Simulation summary

Task: estimate the r2SCAN+U+rVV10 result for Fe9O11(OH)4Br (#1) (remark: the magnetic order is undecided).
Answer: largest atomic moment 3.97 μB, magnetisation 0.17 T and lead of parallel spins over the best other order -221 meV per magnetic atom

Task: estimate the r2SCAN result for Au2TaF3 (#1).
Answer: density 10.98 g/cm³, energy above competing phases 56 meV/atom, cohesive energy 4.95 eV/atom and states at Fermi level 0.22 per eV per atom

Task: estimate the BEEF-vdW result for TiW (Fd-3m).
Answer: formation energy -0.02 eV/atom

Task: estimate the r2SCAN result for Ca5Cu4S7 (P63/mmc).
Answer: volume 19.3 Å³/atom

Q: What does r2SCAN give for Cs4RbAu5 (#63)?
A: The volume is 39.3 Å³/atom.

Task: estimate the r2SCAN+U result for Fe32O35 (#1).
Answer: largest atomic moment 3.90 μB, magnetisation 0.00 T and lead of parallel spins over the best other order -61 meV per magnetic atom

Q: What does r2SCAN give for ScTi3Co3Pd9 (R-3m) (remark: the magnetic order is undecided)?
A: The largest atomic moment is 1.61 μB, the magnetisation is 0.16 T, the size of the spin polarisation at Fermi level is 72 % and the lead of parallel spins over the best other order is 3 meV per magnetic atom.

Task: estimate the r2SCAN result for Lu2Zn2O5 (Pc).
Answer: formation energy -2.77 eV/atom

Task: estimate the r2SCAN+rVV10 result for AlCrGeSe5 (#13) (remark: the magnetic order is undecided).
Answer: largest atomic moment 2.96 μB, magnetisation 0.00 T and lead of parallel spins over the best other order 0.0 meV per magnetic atom

Task: estimate the r2SCAN+rVV10 result for MgPdBi2 (#31).
Answer: density 9.04 g/cm³, energy above competing phases 24 meV/atom, cohesive energy 3.18 eV/atom and states at Fermi level 0.36 per eV per atom

Task: estimate the r2SCAN+rVV10 result for Sn3Se7 (#1).
Answer: volume 27.0 Å³/atom

Task: estimate the PBEsol result for Ti2FeNiPbSb (#160) (remark: the magnetic order is undecided).
Answer: largest atomic moment 0.28 μB, magnetisation 0.00 T, size of the spin polarisation at Fermi level 0.00 % and lead of parallel spins over the best other order -2 meV per magnetic atom

Q: What does r2SCAN give for SrCoMnN2 (#13)?
A: The formation energy is -0.53 eV/atom.

Task: estimate the r2SCAN result for Au2HfO5 (#1).
Answer: volume 12.6 Å³/atom

Q: What does r2SCAN+U+rVV10 give for CsFe12Si16O48 (#5)?
A: The largest atomic moment is 3.92 μB, the magnetisation is 0.01 T and the lead of parallel spins over the best other order is -38 meV per magnetic atom.

Task: estimate the r2SCAN result for BaAl2ZrO6 (#60).
Answer: volume 13.4 Å³/atom

Q: What does r2SCAN+rVV10 give for the (0 0 1) face of Bi2Sb2TeSe5 (#6)?
A: The surface energy is 0.16 J/m2.

Task: estimate the r2SCAN result for Cu2PtSi (#63).
Answer: formation energy -0.27 eV/atom

Task: estimate the HSE06 result for LiFeCr4S8 (#216).
Answer: theoretical least direct gap 1.89 eV

Q: What does r2SCAN give for Ca2SnS4 (P21/m)?
A: The shear modulus is 26 GPa and the Young's modulus is 68 GPa.

Q: What does r2SCAN+rVV10 give for K2NiN2H2 (#12)?
A: The density is 2.54 g/cm³, the energy above competing phases is 186 meV/atom and the cohesive energy is 3.14 eV/atom.

Task: estimate the r2SCAN result for the (1 1 2) face of AgSbTeO6 (#74).
Answer: surface energy 1.21 J/m2

Task: estimate the r2SCAN+rVV10 result for BiPtAlSe4 (Pm).
Answer: density 7.66 g/cm³, energy above competing phases 142 meV/atom, cohesive energy 3.82 eV/atom and states at Fermi level 0.18 per eV per atom

Q: What does r2SCAN+rVV10 give for YSbSe4 (P21/c)?
A: The formation energy is -0.98 eV/atom.

Q: What does r2SCAN+rVV10 give for Mg3NiSb (#3)?
A: The formation energy is -0.21 eV/atom.

Task: estimate the r2SCAN+rVV10 result for Na2SeI6 (Fddd).
Answer: volume 37.6 Å³/atom

Q: What does r2SCAN+U give for SrLa2MnO6 (#14)?
A: The largest atomic moment is 2.65 μB, the magnetisation is 0.00 T and the lead of parallel spins over the best other order is -1 meV per magnetic atom.

Task: estimate the PET-MAD, by classical dynamics at 300 K result for LiZn2ScS4 (#164) (temperature: 1200).
Answer: linear thermal expansion at 300 K in dynamics under a universal potential 16.3 10⁻⁶/K

Q: What does r2SCAN give for ZnScGaZrN4 (#7)?
A: The volume is 13.2 Å³/atom.

Q: What does PBEsol give for HfTiMn3SiH3 (R3m)?
A: The shear modulus is 103 GPa and the Young's modulus is 263 GPa.

Task: estimate the r2SCAN result for Ba2Ag4O3 (Cmcm).
Answer: density 7.35 g/cm³, energy above competing phases 104 meV/atom, cohesive energy 3.93 eV/atom and states at Fermi level 0.18 per eV per atom

Task: estimate the r2SCAN+rVV10 result for Ga3Br5 (#59).
Answer: formation energy -0.76 eV/atom